Simulation summary

At the HSE06 level, a sheet of CuInTe2 (copper indium ditelluride) [P-4m2] (3-layer stack) shows an electron affinity χ of 3.8 eV. At the PBEsol level, the (11-20) surface of Cs2PtC2 [P-3m1] (11.5 Å film) shows an ionization potential of 1.8 eV. According to PBEsol, Nb substituting for Cr in NiCrO4 [Cmcm] (25% Nb) has a total magnetic moment per cell of 6.999 Bohr magnetons and a highest spin moment of any atom of 1.279 Bohr magnetons. According to PBEsol, the (100) face of IrO2 (iridium(IV) oxide) [P4_2/mnm] (thickness t = 4.5 Å) (remark: doubtful: it includes the strain energy of another functional's geometry) has a γ_surf of 2.2 J/m². At the LDA level, Sc4CuAgAl2 [P4/mmm] shows a volume per atom of 18 Å3/atom. According to MACE-MPA-0+D3(BJ) (machine-learned potential), Sc2InGaO6 [R3] has a volume per atom of 12 Å3/atom. According to PBE, MoGeSi [I4mm] has an E_form of -0.3 eV/atom. According to PBE, Ag (metallic silver) has a lattice constant a of 4.147 Å, a calculated density of 10.04 g/cm^3, a mean nearest-neighbour distance of 2.933 Å and a closest atom–atom distance of 2.933 Å. As measured, it has a = 4.08 Å (cubic, 300 K) and a density of 10490 kg/m³ (>99% pure). At the LDA level, the MnNiAl2(110) surface [P4/mmm] (thickness t = 3.9 Å) shows a density of states within about 0.2 eV of the Fermi energy of 0.674 states/eV per atom, a spin polarization ratio near the Fermi energy of 28.55 % and a highest spin moment of any atom of 2.141 Bohr magnetons. At the SevenNet-l3i5 (machine-learned potential) level, the HfTa2Ge6(001) surface [C222] (thickness t = 6.8 Å) shows a γ_surf of 1.5 J/m². At the LDA level, HgZn3S2Se2 [Cm] (remark: doubtful: it includes the strain energy of another functional's geometry) shows an E_form of -0.6 eV/atom. At the PBE+D3 level, the Ge3Si(11-20) surface [R3m] (hydrogen-terminated film, 11.8 Å thick) shows an ionization potential of 4.3 eV. At the PBE level, the B20 nickel monosilicide(001) surface (thickness t = 4.5 Å) shows a density of states within about 0.2 eV of the Fermi energy of 0.398 states/eV per atom. At the r2SCAN level, the PtCuAl4(101) surface [P4/mmm] (thickness t = 13.4 Å) shows a density of states within about 0.2 eV of the Fermi energy of 0.377 states/eV per atom. At the PBEsol level, Si incorporated on the Ge sublattice (site 6 of 6) in Ge3C [P3m1] (site fraction 1/24) (remark: doubtful) shows a density of states within about 0.4 eV of the Fermi energy of 0.174 states/eV per atom. At the PET-MAD-S 1.6 (machine-learned potential) level, the InGaAlBSb4(010) surface [Cm] (thickness t = 8.5 Å) shows a γ_surf of 0.4 J/m².